r²SCAN+rVV10 run on clean (110) facet of W, reaction Hf(NEtMe)4 → C12H31HfN4* + H* (by C-H scission; Hf(NEtMe)4 = tetrakis(ethylmethylamido)hafnium) at a full inhibitor layer of acetylacetone (enol) (bound by Hacac → C5H7O2* + ½ H2; 2.7 per nm²), lateral cell area: 1.48 nm² finished: reacting C-H distance at the transition state = 1.69 Å, reacting H-W distance at the transition state = 1.96 Å, reacting C-W distance at the transition state = 3.10 Å
r²SCAN+rVV10 run on clean (111) facet of Cu, reaction Hf(NMe2)4 → C8H23HfN4* + H* (by C-H scission; Hf(NMe2)4 = tetrakis(dimethylamido)hafnium) at a full inhibitor layer of 1,2,4-triazole (bound by triazole → C2H2N3* + ½ H2; 5.4 per nm²), lateral cell area: 1.48 nm² (remark: the inhibitors move aside, over an unknown barrier) finished: reacting C-H distance at the transition state = 1.61 Å, reacting H-Cu distance at the transition state = 1.71 Å, reacting C-Cu distance at the transition state = 3.26 Å
r²SCAN+rVV10 run on clean (0001) facet of Ru, reaction Ru(dmbd)(CO)3 → C9H9O3Ru* + H* (by C-H scission; Ru(dmbd)(CO)3 = tricarbonyl(2,3-dimethylbutadiene)ruthenium) at a full inhibitor layer of 3-hexyne (bound by hexyne → C6H9* + ½ H2; 3.2 per nm²), lateral cell area: 1.57 nm² (remark: the inhibitors move aside, over an unknown barrier) finished: reacting C-H distance at the transition state = 1.93 Å, reacting H-Ru distance at the transition state = 1.87 Å, reacting C-Ru distance at the transition state = 3.66 Å